Calculated properties

compound; symmetry; case; method; remark; result
gallium; Cmce; [010] axis strained by +2%, remaining dimensions unchanged; PW91; -; "density of states within about 0.2 eV of the Fermi level 0.212 states/eV per atom; mean Fermi velocity 7.909 10⁵ m/s"
TiMoN2; P63/mmc; -1% biaxial strain in the (0001) plane; DFT (PBEsol); -; density of states within about 0.2 eV of the Fermi level 0.584 states/eV per atom
AlInAsSb; P3m1; -1% uniaxial strain parallel to [112̄0]; r2SCAN meta-GGA; doubtful; density of states within about 0.2 eV of the Fermi level 0.012 states/eV per atom
MoTiS₂Se₂; Pm; keeping the WMoS₂Se₂ lattice; PBE+D3(BJ); -; density of states within about 0.2 eV of the Fermi level 0.638 states/eV per atom